Calculated properties

optB88-vdW//rev-vdW-DF2 run on the reaction Co(CO)3(NO)(g) + 2 SiH2Cl2(g) → CoSi2(s) + 3 CO(g) + NO(g) + 4 HCl(g) (remark: this method missed its lab check, putting depositions too far uphill) finished: ZPE-uncorrected reaction energy (electronic energies only) = 5.58 eV, ΔG at 200 °C with each gas at 1 bar = 2.24 eV, ΔG at 300 °C with each gas at 1 bar = 1.60 eV, ΔG at 400 °C with each gas at 1 bar = 0.97 eV
LAK on r2SCAN geometries run on a-Ga-Zn-O (cation ratio Ga:Zn = 1:5), O atom (bonded to 1 Ga and 2 Zn; 3.63 Å from the defect) at interstitial H (charge -1; as a hydroxyl; nearest metals Zn at 2.3 Å, Zn at 2.3 Å, Ga at 2.4 Å, Zn at 2.4 Å and Zn at 2.6 Å) (remark: such values missed their lab check; a learned potential made the glass; it may ionize in a larger cell; metals trap two of the electrons, and in HSE06 such forms are almost never as stable as charge +1) finished: ¹⁷O NMR quadrupolar coupling parameter C_Q = 3.98 MHz
DFT-HSE06 run on N-decorated V_O near the interface between the (100) face of orthorhombic HfO2 and amorphous SiO2, 0.7 Å into the orthorhombic HfO2 from interface 1 (remark: one site in one model) finished: net spin moment, q = +1 = 0.00 μB, shortest bond length of the N atom, to O, charge state +1 = 1.503 Å, IAO atomic charge of N for the defect in charge state +1 = -0.56 e
r2SCAN on HSE06 geometries run on rutile germanium dioxide (P4_2/mnm), substitutional Ag on the Ge site, charge -1, spin 1, about D2h symmetry, nucleus: O with 2 Ge at 1.82 Å and 1 Ag at 2.04 Å, 2.04 Å from the atom with the most spin, mean of 2 alike (remark: in a test radical the isotropic part was over 25% off the all-electron value) finished: isotropic ¹⁷O hyperfine constant A_iso = -59.6 MHz, anisotropic ¹⁷O hyperfine coupling constant b (A∥ = a + 2b) = -11.7 MHz
r2SCAN+rVV10 run on a shorted capacitor of polar (Pca21) Hf0.5Zr0.5O2 (001) between Mo(110) electrodes, 8 cation planes thick, ordered alloy, bcc Mo strained to fit the film, abrupt single-domain model, polarization counted from cubic fluorite, with Al in place of all the outermost cations and 1/2 O removed for each outermost cation at its top interface, at the bottom electrode (remark: this method missed its lab check; includes any change in the interface's bonding) finished: n-type SBH difference between polarization states (away from minus toward the electrode) = -0.03 eV, λ_eff = -0.003 Å
r2SCAN ΔSCF run on gallium arsenide, Mg–Ga complex (Mg_Ga–Ga_As), charge -1, atom: Ga with 3 Ga at 2.38 Å and 1 Mg at 2.93 Å, part of the defect (remark: such values missed their lab check, which had only other elements; one k-point can split like atoms by about 0.3 eV; less sure, as charge may have moved towards the hole) finished: Ga 2p XPS chemical shift relative to the defect-free host = -1.03 eV, screening contribution to the Ga 2p binding-energy shift with respect to the pristine crystal = -0.39 eV
PBEsol on HSE06 geometries run on aluminum nitride, substitutional Mo on the Al site, charge +2, spin 1/2, about Cs symmetry, nucleus: Al with 4 N at 1.87 to 1.96 Å, 3.2 Å from the atom with the most spin, mean of 2 alike finished: quadrupole coupling constant CQ(²⁷Al) = 6.79 MHz, spin density integrated over the atom's Voronoi cell = 0.011 electrons
CCSD(T)//ωB97X-D3(BJ) run on gas-phase ion-pair formation e⁻ + ZnMe(SiMe3) → ZnMe⁻ + SiMe3⁺ + e⁻ (remark: not checked against measurements) finished: minimum energy thermochemically required for the reaction at 0 K = 8.41 eV